crystal & method & remark & interfacial spacing d [Å] \\
\hline
Co (0001)/scheelite-structured PbWO4 (001) interface & r²SCAN+rVV10 & - & 1.59 \\
Ca (111)/ruthenium diboride-structured OsB2 (110) interface & r²SCAN+rVV10 & - & 2.00 \\
Pd (001)/Sn-terminated orthorhombic perovskite-structured SrSnO3 (010) interface & r²SCAN+rVV10 & - & 2.05 \\
Na(110) on Bi2O3(010) (bismite structure) & r²SCAN+rVV10 & the interface didn't stay intact & -1.63 \\
Ir (111)/rock salt-structured NaCl (110) interface & r²SCAN+rVV10 & - & 2.64 \\
Fe (110)/rock salt-structured SrO (001) interface & r²SCAN+rVV10 & - & 2.54 \\
Cu (001)/Si-terminated X1 oxyorthosilicate-structured La2SiO5 (010) interface & r²SCAN+rVV10 & - & 1.71 \\
Rh (111)/rutile-structured ZnF2 (110) interface & r²SCAN+rVV10 & - & 2.08 \\
Pd(111) on V2C(110) (ζ-Fe2N structure) & r²SCAN+rVV10 & - & 1.68 \\
Cu3Au(111) on ZrO2-ended BaZrO3(001) (cubic perovskite structure) & r²SCAN+rVV10 & - & 2.26 \\
Co (0001)/matlockite-structured LaOBr (001) interface & r²SCAN+rVV10 & - & 2.54 \\
Pt (111)/zircon-structured ZrSiO4 (100) interface & r²SCAN+rVV10 & - & 2.00 \\
TiAl (101)/ZrO2 (110) (polar orthorhombic hafnia type) interface & r²SCAN+rVV10 & - & 1.09 \\
Co (0001)/zabuyelite-structured Li2CO3 (001) interface & r²SCAN+rVV10 & - & 2.67 \\
Zn(0001) on CaO(001) (rock salt structure) & r²SCAN+rVV10 & - & 2.83 \\
Pd (111)/spinel-structured ZnAl2O4 (001) interface & r²SCAN+rVV10 & - & 2.35 \\